Computed values

At the transition-state theory on r2SCAN+rVV10 level, the reaction Ru(EtCp)2 → C14H17Ru* + H* (by C-H scission, on the surface's metal atoms; Ru(EtCp)2 = bis(ethylcyclopentadienyl)ruthenium) at a full inhibitor layer of bis(dimethylamino)dimethylsilane (bound by SiMe2(NMe2)2 → SiC4H12N* + C2H6N*; 1.1 per nm²), less one molecule per cell, on clean (100) surface of TiN (1.78 nm² slab cell, gas phase at 10 Pa) (remark: not checked against measurements; assumes that the H is carried off; from a constrained structure, not a true saddle; with estimated vibrations) shows a base-10 logarithm of the per-site net rate in s⁻¹ at 150 °C, assuming no competing reactions of -2.0, a base-10 logarithm of the per-site net rate in s⁻¹ at 250 °C, assuming no competing reactions of -1.8 and a base-10 logarithm of the per-site net rate in s⁻¹ at 350 °C, assuming no competing reactions of -1.7.
At the r2SCAN level, a Ga atom (bonded to 5 O and 1 H; to 6 O without the defect; 2.07 Å from the defect) at an O vacancy holding one H (charge -1; as H on metal; the missing O was bonded to 2 In, 1 Ga and 1 Zn; nearest metals Zn at 1.6 Å, Ga at 2.2 Å, In at 2.4 Å, Ga at 3.1 Å and In at 3.3 Å) in non-crystalline InGaZnO4 (remark: such values missed their lab check; a learned potential made the glass; metals trap two of the electrons, and in HSE06 such forms are almost never as stable as charge +1) shows a nuclear quadrupole coupling constant C_Q of ⁷¹Ga of 19.5 MHz and an EFG asymmetry parameter η of 0.17.
At the HSE06 + Boltzmann transport with a constant relaxation time level, In2IrLi (#225) (relaxed using the r2SCAN functional) (remark: the same calculation in r2SCAN missed its lab check on Hall coefficients for a constant mean free path) shows a weak-field ordinary Hall coefficient at 295 K of 1.29 ×10⁻¹⁰ m³/C.
According to transition-state theory on rev-vdW-DF2//r2SCAN+rVV10, HfCl4 adsorbed on a full inhibitor layer of iodoethane (bound by EtI → C2H4* + I* + ½ H2; 2.5 per nm²), less one molecule per cell, on clean (0001) facet of Ru (cell footprint 1.57 nm²) (remark: not checked against measurements; with estimated vibrations) has an Arrhenius activation energy Ea,des for desorption of the intact molecule, T = 250 °C of 2.23 eV, a base-10 logarithm of the rate constant for desorption of the intact molecule in s⁻¹ at 150 °C of -9.0, a base-10 logarithm of the rate constant for desorption of the intact molecule in s⁻¹ at 250 °C of -3.9 and a base-10 logarithm of the rate constant for desorption of the intact molecule in s⁻¹ at 350 °C of -0.5.
According to PBE0-D4//rev-vdW-DF2, solid Mg(thd)2(en) (molecular crystal, space group P-1, 4 formula units per primitive cell, an ordered model of a disordered crystal) (remark: the same calculation in rev-vdW-DF2 missed its lab check on differences between like compounds) has a ΔE_sub (static, no vibrations) of 135.6 kJ mol⁻¹, an enthalpy of sublimation at 298 K, estimated as the static sublimation energy minus 2RT of 130.6 kJ mol⁻¹ and a dispersion component (D4) of the static energy of sublimation of 143.9 kJ mol⁻¹.
According to RPBE ΔSCF on r2SCAN+rVV10 geometries, a Si atom (in Br2Si; bonded to 2 Br, and to 2 Ir of the surface) of reacted SiBr4 (split into Br2Si (on Ir) and 2 × Br (on Ir)) on bare Ir(111) (coverage 0.98 per nm²) (remark: not checked against measurements; other products may be lower) has a shift in Si 2p3/2 core ionisation energy (binding energy plus adsorbate-free surface work function) relative to silicon attached to 4 Br in SiBr4 gas of -3.73 eV.
At the transition-state theory on HSE06-D3(BJ)//r2SCAN+rVV10 level, Mo(CO)6 adsorbed on a full inhibitor layer of butanoic acid (bound by nPrCOOH + OH* → C4H7O2* + H2O; 3.4 per nm²) on amorphous SiO2 with 4.1 OH per nm² (1.45 nm² cell, gas at 10 Pa) (remark: not checked against measurements; one patch of a glass that a learned potential made; the slab has a lower form; with estimated vibrations) shows a log10 θeq of the intact molecule at 250 °C, neglecting reactions of -7.7.
At the r2SCAN level, a defect pair of nitrogen on the oxygen site and silicon on the hafnium site in monoclinic hafnium dioxide (charge -1, at a 4-fold site of O, C1 symmetry, local vibrational mode: the highest of 2, mainly a stretch of O-Si) shows a mode kinetic energy fraction on O at 1.66 Å from the defect's Si of 0.57, a fractional contribution of the defect's silicon atom to the kinetic energy of the mode of 0.27 and a mode kinetic energy fraction on O at 1.68 Å from the defect's Si of 0.02.
At the rev-vdW-DF2 level, the reaction Rh(C2H4)2(Cp)* → Rh(C2H4)(Cp)* + C2H4* on Rh(111) (remark: this method puts whole depositions too far uphill) shows a surface reaction energy ΔE, each adsorbate in its own cell of -1.64 eV.
According to HSE06 on r2SCAN geometries, an O atom (neighbours Zn at 1.99 Å (which has 4 O), In at 2.05 Å (4 O), In at 2.12 Å (5 O), Zn at 2.12 Å (4 O); 3.0 Å from the defect) at an O vacancy (charge 0; the missing O was bonded to 1 In, 1 Ga and 1 Zn; nearest metals Ga at 1.6 Å, Zn at 1.6 Å, In at 2.0 Å, In at 3.5 Å and Ga at 3.6 Å) in amorphous In-Ga-Zn oxide (In:Ga:Zn = 2:1:2) (remark: such values missed their lab check; a learned potential made the glass) has a C_Q (e²qQ/h) of ¹⁷O of 3.62 MHz and an EFG asymmetry parameter η of 0.29.
At the RPBE-D3//r2SCAN+rVV10 level, Hf(NEt2)4 adsorbed on amorphous Al2O3 with 7.2 OH per nm² (intact molecule, surface coverage 0.45 nm^-2) (remark: not checked against measurements; one small patch, and a learned potential made the glass; the surface is metastable, as it has a lower form; at best metastable, as a reacted form is lower in r2SCAN+rVV10) shows an adsorption energy (negative if bound) of -1.22 eV.
At the RPBE//rev-vdW-DF2 level, the reaction CH3CH* → CH2CH* + H* on Al/Co-terminated CoAl(110) shows an activation energy (Ea) relative to the adsorbed reactant state of 0.46 eV.